PBE gives the (100) face of monoclinic InGaO3 (19.1 Å film) an ionization potential (IP) of 6.71 eV. r²SCAN predicts that the (11-20) face of InGaS3 (space group R3c) (12.7 Å film) (remark: doubtful: the cells may differ in a second way, such as a distortion that only some of them made, so their differences needn't come from the stated change) has an ionization potential (IP) of 6.93 eV. PBEsol0 gives a sheet of Cu2WP2Cl2 (remark: doubtful) an ionization potential (IP) of 5.43 eV. rev-vdW-DF2 predicts that a sheet of HfZrTiS6 (space group R3) (2 layers) has an ionization potential (IP) of 6.38 eV. PBE gives the (100) surface of In4GaP5 (space group Imm2) (8.2 Å film) an ionization potential (IP) of 5.11 eV. PBEsol gives a sheet of Sc2Ge2S5 an ionization potential (IP) of 5.94 eV. AM05 gives the (001) face of bismuth selenochloride (BiSeCl) (space group Pnma) (15.0 Å film) an ionization potential (IP) of 5.84 eV. PBEsol+SOC predicts that a sheet of Zr3Cl4F2 has an ionization potential (IP) of 4.03 eV. HSE06@PBE predicts that the (11-20) face of ordered Cd0.5Mg0.5Te (space group P3m1) (4.6 Å film) has an ionization potential (IP) of 6.25 eV. PBEsol gives Te at the S position (TeS) in a sheet of B6C3SeS2 (1 in 6) (remark: doubtful) an ionization potential (IP) of 4.51 eV. HSE03 predicts that the (11-20) face of ordered Sc0.5Ga0.5N (space group P3m1) (10.1 Å film) has an ionization potential (IP) of 4.81 eV. PBE0@PBE predicts that the (110) face of cubic gallium nitride (8.0 Å film) has an ionization potential (IP) of 6.95 eV. In the lab, GaN (P63mc) shows an ionisation energy of 7.5 eV (p-type; sum of electron affinity and band gap).